Calculated properties

Formula	System	Method	Remark	Result
CCCHCHCC/Mo(321) adsorption system	-	r²SCAN+rVV10//rev-vdW-DF2	the same calculation in rev-vdW-DF2 missed its lab check	formation energy referenced to gas-phase CH4 and H2 5.69 eV
self-trapped holes (a peroxide at charge +2) in amorphous InGaZnO4	on atoms within a few Å of an O site at the top of the valence band, originally bonded to Ga at 1.79 Å, Zn at 1.90 Å, Zn at 2.05 Å, Fermi level at the conduction band minimum, against the perfect film	DFT-HSE06	a learned potential made the glass; not checked against measurements, and a related check on crystals missed; one site in one model	charged-state formation energy (q = +2) 3.20 eV
O vacancy near the nitrided SiO2/4H-SiC interface (polar faces)	3.9 Å into the amorphous SiO2 from interface 1, the Si face, (0001), of 4H-SiC against nitrided SiO2, at a site bonded to 2 Si, Fermi level at the VBM of 4H-SiC, against O2 molecules	DFT-r2SCAN	one site in one model; not checked against measurements	ΔHf (q = +1) 6.66 eV; ΔHf (q = 0) 6.25 eV; ΔHf (q = -1) 9.22 eV
adsorbed cyclo[C(C(C)(CH3))CHCHC(CO)CHCH] on the Ru(10-11) surface	-	RPBE//rev-vdW-DF2	the same calculation in rev-vdW-DF2 missed its lab check	formation energy relative to CH4(g), H2O(g) and H2(g) 11.64 eV
Ti(CH3CH(CH2)CH3)F3 adsorbed on Al-terminated Al3Ti(110)	-	optB88-vdW//rev-vdW-DF2	the same calculation in rev-vdW-DF2 missed its lab check	E_f (vs. Ti(s), CH4(g), HF(g), H2(g)) -4.38 eV
fluorine-on-oxygen substitutional defect in amorphous indium-gallium-zinc oxide (In:Ga:Zn molar ratio of 2:1:1)	O site, original bond lengths 1.98 Å (Zn) and 2.07, 2.15, 2.28 Å (In), Fermi energy at the CBM, relative to ½F2 and ½O2	DFT-r2SCAN	a learned potential made the glass; not checked against measurements; one site in one model; in a larger cell the conduction band may take its electrons	charged-state formation energy (q = -1) -0.13 eV
nitrogen-on-oxygen substitutional defect in amorphous indium-gallium-zinc oxide (In:Ga:Zn molar ratio of 1:1:4)	O site with nearest neighbors before doping at 1.91, 1.95, 1.96 Å (Zn) and 2.18 Å (In), EC − EF = 0, energies referred to ½N2 and ½O2	DFT-r2SCAN	a learned potential made the glass; not checked against measurements, and a related check on crystals missed; one site in one model; in a larger cell the conduction band may take its electrons	charged-state formation energy (q = -1) 4.57 eV
interstitially incorporated O2 molecule in amorphous indium-zinc oxide (In:Zn molar ratio of 1:2)	at a site beside a void where it rests at charge -1 as a superoxide ion, with O bonded to Zn at 2.08 Å, Zn at 2.15 Å, Zn at 2.49 Å, and O bonded to In at 2.22 Å, In at 2.47 Å, Fermi level at the conduction band minimum, against O2 gas	HISS	a learned potential made the glass; not checked against measurements, and a related check on crystals missed; without dispersion; one site in one model	charged-state formation energy (q = -2) -0.57 eV
CH3CH(CH3)O/Ir(111) adsorption system	-	optB88-vdW//rev-vdW-DF2	the same calculation in rev-vdW-DF2 missed its lab check	formation energy relative to CH4(g), H2O(g) and H2(g) 1.73 eV
CH3CH(CH)O adsorbed on Si/Ti-terminated C54-TiSi2(131) (axes a < b < c)	-	rev-vdW-DF2	this method missed its lab check	formation energy relative to CH4(g), H2O(g) and H2(g) 1.21 eV
interstitial O in amorphous In-Ga-Zn oxide (In:Ga:Zn = 2:1:3)	at a site where it rests at charge 0 as a peroxide ion, with O bonded to Zn at 1.95 Å, Zn at 2.13 Å, In at 2.24 Å, and O bonded to Zn at 2.02 Å, Ga at 2.16 Å, Zn at 2.47 Å, Fermi level at the conduction band minimum, against ½O2	HSE06 (relaxed in HSE06)	a learned potential made the glass; not checked against measurements, and a related check on crystals missed; one site in one model	charged-state formation energy (q = 0) 0.81 eV
nitrogen-on-oxygen substitutional defect in amorphous indium-gallium-zinc oxide (In:Ga:Zn molar ratio of 4:1:1)	in place of an O atom that had three In neighbors at 2.07, 2.10 and 2.23 Å, Fermi level at the bottom of the conduction band, with 1/2 N2 and 1/2 O2 as references	HSE06 (relaxed in HSE06)	a learned potential made the glass; not checked against measurements, and a related check on crystals missed; one site in one model	charged-state formation energy (q = +1) 4.56 eV; charged-state formation energy (q = 0) 4.70 eV; charged-state formation energy (q = -1) 4.33 eV
H interstitial near the amorphous ZrO2/amorphous Al2O3 interface	distance to interface 2 = 5.8 Å, in a-ZrO2, CN(O) = 1 at q = +1, CN(Zr) = 2 at q = -1, EF - E_VBM(a-ZrO2) = 0, μ referenced to H2 molecules	DFT-HSE06	one site in one model; not checked against measurements	ΔHf (q = +1) -3.65 eV; ΔHf (q = -1) 4.37 eV
interstitially incorporated N2 molecule in amorphous indium-zinc oxide (In:Zn molar ratio of 1:5)	next to a cavity, relaxed structure at charge 0: N2 molecule bound to In through one N at 2.57 Å, other N not metal-bound, EF at CBM, vs. N2(g)	HISS	a learned potential made the glass; not checked against measurements; without dispersion; one site in one model	charged-state formation energy (q = 0) 1.15 eV
Al(CH3CH(CH2)CH3)Cp adsorbed on Al-terminated Al3Ta(110)	-	RPBE//rev-vdW-DF2	the same calculation in rev-vdW-DF2 missed its lab check	formation energy (reference species: Al(s), CH4(g), H2(g)) 9.74 eV
Al/Sc-terminated Al3Sc(111) surface with adsorbed Al(N(CH3)2)3Br	-	rev-vdW-DF2	this method missed its lab check	formation energy relative to Al(s), HBr(g), CH4(g), NH3(g) and H2(g) 1.20 eV
nitrogen-on-oxygen substitutional defect in amorphous indium-gallium-zinc oxide (In:Ga:Zn molar ratio of 10:1:1)	original site bonds O–Ga 1.83 Å, O–Zn 1.94 Å, O–In 2.13 Å, EF = E_CBM, chemical potentials from ½N2 and ½O2	HISS	a learned potential made the glass; not checked against measurements, and a related check on crystals missed; one site in one model; may include the glass's own relaxation	charged-state formation energy (q = +1) 5.77 eV; charged-state formation energy (q = -1) 4.50 eV
nitrogen-on-oxygen substitutional defect in amorphous indium-gallium-zinc oxide (In:Ga:Zn molar ratio of 2:3:1)	site: O, original coordination: 2 Ga (1.84, 1.85 Å) + 1 In (2.16 Å), Fermi level: CBM, reference states: ½N2 and ½O2	DFT-r2SCAN	a learned potential made the glass; not checked against measurements, and a related check on crystals missed; one site in one model; the holes would rather be in the valence band	charged-state formation energy (q = +1) 6.34 eV
BCl2/Rh(211) adsorption system	-	RPBE//rev-vdW-DF2	the same calculation in rev-vdW-DF2 missed its lab check; some starts fell apart, so it may be short-lived	formation energy relative to HCl(g), BH3(g) and H2(g) -2.25 eV
adsorbed O atom on W(110)	-	optB88-vdW//rev-vdW-DF2	the same calculation in rev-vdW-DF2 missed its lab check	formation energy referenced to gas-phase H2O and H2 -1.93 eV
interstitial oxygen near the interface of SiO2 on Si3N4	2.4 Å into the amorphous Si3N4 from interface 1, bonded to 2 Si at charge 0, bonded to 2 Si at charge -2, Fermi level at the VBM of amorphous Si3N4, against O2 molecules	DFT-HSE06	one site in one model; not checked against measurements	ΔHf (q = 0) -1.77 eV; ΔHf (q = -1) 0.60 eV; ΔHf (q = -2) 2.08 eV
AlH3Cl(ads) on RuAl(100) with Al termination	-	optB88-vdW//rev-vdW-DF2	the same calculation in rev-vdW-DF2 missed its lab check	formation energy (reference species: Al(s), HCl(g), H2(g)) -3.55 eV
H_i near the HfO2/SiO2/Si0.75Ge0.25(001) interface (Si0.75Ge0.25 strained to Si)	0.6 Å into the amorphous SiO2 from interface 4, the lower (001) face of Si0.75Ge0.25 against SiO2, bonded to 2 Si at charge +1, bonded to 1 Si at charge -1, Fermi level at the VBM of Si0.75Ge0.25, against H2 molecules	HISS	one site in one model; its depth differs with its charge; not checked against measurements	ΔHf (q = +1) 0.81 eV; ΔHf (q = -1) 2.12 eV
N_O in amorphous Ga-Zn oxide (Ga:Zn = 2:1)	site: O, original coordination: 2 Ga (1.82, 1.84 Å) + 1 Zn (1.95 Å), Fermi level: CBM, reference states: ½N2 and ½O2	DD-PBE0	a learned potential made the glass; not checked against measurements, and a related check on crystals missed; a single hole may be bound too weakly; one site in one model	charged-state formation energy (q = 0) 4.62 eV